DFT (PBE) gives NiPt3Ge2Si2 [Pm, No. 6] an average nearest-neighbor distance around Ni (CN = 10) of 2.630 Å and an average nearest-neighbor distance around Pt (CN = 10) of 2.717 Å.